Computed values

sphalerite-type CdTe, F–vacancy complex (F$_{Te}$–V$_{Cd}$), charge -1, atom: Cd with 1 F at 2.21 Å and 3 Te at 2.82 to 2.88 Å, 2.2 Å from the defect; DFT (r2SCAN); Cd Bader charge q (ground state): 0.81 e; change in Cd Bader charge relative to the perfect crystal: 0.21 e
TiTaN$_{2}$ (space group I4$_{1}$/amd), Cd at the N position (Cd$_{N}$), atomically ordered alloy; DFT (r2SCAN); Cd Bader charge: -0.58 e; local magnetic moment on Cd: 0 μB; trace of the relaxation volume tensor: 18.5 Å^3; closest Cd-Ti contact: 2.37 Å; closest Cd-Ta contact: 2.49 Å; closest Cd-N contact: 2.71 Å
MoSi$_{2}$ (space group I4/mmm), Cd at the Mo position (Cd$_{Mo}$); DFT (r2SCAN); Cd Bader charge: 0.19 e; local magnetic moment on Cd: 0 μB; trace of the relaxation volume tensor: 9.2 Å^3; closest Cd-Si contact: 2.72 Å; closest Cd-Mo contact: 3.20 Å